zinc-blende GaAs (F-43m), O on As's site, charge 0, spin 1/2, about C3v symmetry, nucleus: As with 4 Ga at 2.44 to 2.46 Å, 2.46 Å from the atom with the most spin, mean of 3 alike
functional: r2SCAN on HSE06 geometries
remark: this charge is never the stable one
quadrupole coupling eQVzz/h of ⁷⁵As: 18.5 MHz
net spin on the atom (in its Voronoi cell): 0.052 electrons